Computed values

Calculations on an In atom (with a share of the trapped electrons; neighbours O at 2.10, 2.11, 2.12 and 2.51 Å; nearest metal Ga at 2.76 Å; 1.8 Å from the defect) at an O vacancy (charge 0; the missing O was bonded to 1 In, 1 Ga and 2 Zn; nearest metals Ga at 1.7 Å, In at 1.8 Å, Zn at 2.5 Å, Zn at 2.6 Å and Ga at 3.4 Å) in InGaZnO₄ (amorphous, quench rate = 270 K/ps) with r2SCAN ΔSCF (remark: not checked against measurements; a learned potential made the glass) yield an In 3d core-level binding energy shift relative to the In average in the defect-free film of -0.37 eV.